According to HSE06, orthorhombic Tb3GaO6 (space group Cmc2_1, orthorhombic) (remark: 4f levels left out) has a theoretical lowest direct bandgap of 5.49 eV and a theoretical electronic band gap Eg with SOC included of 5.35 eV.
According to r2SCAN, tetragonal Y2Os (space group I4/mcm, tetragonal) has a shear elastic modulus of 29 GPa and an E of 79 GPa.